Simulation summary

Crystal & Symmetry & Case & Method & Remark & Work function Φ [eV] \\
\hline
monoclinic Al6 Cu1 Ni1 Pt2 (0 1 0) & Cm & d_slab = 6.2 Å & r2SCAN+rVV10 & - & 4.7 \\
Ag1 Rh1 Sr4 & - & (010) film, thickness ≈ 14 Å, indices referred to the ordered cell & r2SCAN & - & 2.6 \\
TaPd5Al4 & P4/mmm & (110) surface, 4.2 Å film & optPBE-vdW & doubtful & 4.7 \\
Hf3TiP4 & - & (11-20) film, about 7 Å thick, with As for the outermost P & r2SCAN & - & 4.1 \\
tetragonal Nb5 Ru1 (1 1 0) & P4/mmm & d_slab = 6.8 Å & r2SCAN+D3(BJ) & - & 4.5 \\
trigonal Pd1 Rh1 (10-10) & P-3m1 & d_slab = 9.4 Å & PBEsol & - & 5.2 \\
LiFePb2O6 & - & (010) film, about 8 Å thick (on the ordered crystal's own axes), with Sn for the outermost Pb & LDA & - & 5.4 \\
Ge1 O1 Sc1 & - & (100) film, thickness ≈ 7 Å, indices referred to the ordered cell & HSE06 & - & 4.0 \\
MnFe2Co3 & Cmmm & (010) surface, 8.0 Å film & PBEsol & - & 5.0 \\
monoclinic F6 In1 Pt1 & C2/m & sheet, 2 ML & optB88-vdW & - & 6.8 \\
Au4 La1 Y1 & - & (101) film, ca. 10 Å thick, outermost gold exchanged for copper & HSEsol+SOC & - & 3.6 \\
tetragonal Ga1 Hf4 Zn1 (1 0 1) & P4/mcc & d_slab = 8.1 Å & HSE06 & - & 3.7 \\